Calculated properties

ωB97X-D3(BJ) predicts that the gas-phase proton-transfer reaction AlF$_{3}$ + CH$_{3}$CH$_{2}$OH → Al(CH$_{3}$CH$_{2}$O)F$_{2}$ + HF has a Al-O distance (new bond in the first product) of 1.67 Å, a Al-O Mayer bond order (new bond in the first product) of 1.24, a Hirshfeld charge on the Al in the first product of 0.79 e, a H-F distance (new bond in the second product) of 0.93 Å and a H-F Mayer bond order (new bond in the second product) of 0.97.